DFT results

A V_P⁰ center (site 4 of 7) in In₃Ga₅P₇As (space group Cm) (relative to the pure elements, supercell of 32 atoms) was studied in r²SCAN, where its formation energy equals 3.2 eV.

A Ca_Sc center (site 1 of 2) in C-type Sc₂O₃ (1 out of 16) was studied in HSE06 (remark: doubtful: the k-mesh, or the interpolation on it, may be too coarse), where its theoretical widest gap near the Fermi level equals 5.571 eV. When undoped Sc2O3 (Ia-3) is measured, the band gap is 5.7 eV.

Within SevenNet-0 (machine-learned potential), RuIr₃Co₂ (space group P1̄) (remark: not the ground state) is found to have a shear modulus (Hill average) of 57.26 GPa, a Young's modulus (Hill average) of 160.5 GPa, a Poisson's ratio (Hill average) of 0.402, a longitudinal speed of sound in a polycrystal of 4.603 km/s, a transverse speed of sound in a polycrystal of 1.866 km/s and an elastic Debye temperature of 264.9 K.

Within HISS, Pd4NiPt4 (space group I4/mmm) (remark: doubtful) is found to have a volume of 15 Å³ per atom.

A Ni_Ag⁰ center in Ni₃AgAl₄ (space group P4/mmm) (relative to the pure elements, supercell of 32 atoms) was studied in PBEsol, where its formation energy equals -0.6 eV.

Within r²SCAN, the (100) face of ScAsTe (space group P4/nmm) (film thickness 5.8 Å) is found to have a work function of 4.7 eV.

Within HSE06, a (001)-oriented film of ZrAg₄ (~14 Å slab cut parallel to the {110} planes of the cubic parent structure) is found to have a work function of 3.4 eV.

Within r2SCAN+D3(BJ)-ATM, the (010) face of CaYO₂Cl (space group C2/m) (film thickness 3.9 Å) is found to have a surface energy of 0.9 J/m².

The (010) face of LaPdZn₂Si (space group Imm2) (film thickness 8.6 Å) was studied in r2SCAN+SOC (remark: doubtful), where its density of states within about 0.2 eV of the Fermi level equals 0.491 states/eV per atom.

The (100) surface of NbIr (space group Pmma) (6.8 Å film) was studied in PBEsol, where its theoretical band gap equals 0.0 eV. Experimentally, bulk NbIr (phase not stated) has a band gap of 0 eV (a metal, no gap).

Within PBEsol, the (100) face of Cd₃Zn₂Se₂Te₃ (space group Imm2) (film thickness 4.3 Å) is found to have an electron affinity of 3.6 eV.

CoRuCu₁₀ (space group Cm) was studied in PBEsol, where its energy of mixing from CoCu5 and RuCu5 in the Amm2 structure equals 10.42 meV/atom, its Poisson's ratio (Hill average) equals 0.347, its longitudinal speed of sound in a polycrystal equals 5.243 km/s, its transverse speed of sound in a polycrystal equals 2.539 km/s and its elastic Debye temperature equals 376.5 K.

A V_Cs⁰ center (3-fold site) in Cs₂AuCdO (space group P1̄) (relative to the pure elements, supercell of 30 atoms) was studied in optB88-vdW (remark: doubtful: it includes the strain energy of another functional's geometry), where its formation energy equals 1.8 eV.

RuW₃Ni₂Cu₂Al₈ (space group Fmmm) was studied in PBEsol, where its volume equals 14 Å³ per atom.

Within MS-PBEl, the (100) face of YScSb (space group P4/nmm) (film thickness 6.4 Å) is found to have a work function of 3.4 eV.

Within HSE12s, SrMnNiGe₂ (space group I4̄m2) is found to have a net magnetic moment of 0.8 μB per atom.